{"formula": "Sr3BeO4", "sg": "R-3c", "xc": "DFT-r2SCAN", "net magnetic moment μ [μB/atom]": 0.00}
{"formula": "NaAgTe6", "sg": "Cmmm", "xc": "r2SCAN+rVV10", "net magnetic moment μ [μB/atom]": 0.00}
{"formula": "Hg2SO4", "sg": "P2/c", "xc": "DFT-r2SCAN", "net magnetic moment μ [μB/atom]": 0.00}
{"formula": "ScHfN2", "sg": "P63/mmc", "xc": "DFT-r2SCAN", "remark": "the magnetic order is undecided", "net magnetic moment μ [μB/atom]": 0.05}
{"formula": "fluorite-type LuH2", "sg": "Fm-3m", "xc": "DFT-r2SCAN", "net magnetic moment μ [μB/atom]": 0.00}
{"formula": "Sc2Cd6SnC", "sg": "R-3m", "xc": "DFT-PBEsol", "net magnetic moment μ [μB/atom]": 0.00}
{"formula": "LiPSe2", "sg": "Cc", "xc": "DFT-HSE06", "net magnetic moment μ [μB/atom]": 0.00}
{"formula": "KAsF6", "sg": "P3m1", "xc": "r2SCAN+rVV10", "net magnetic moment μ [μB/atom]": 0.00}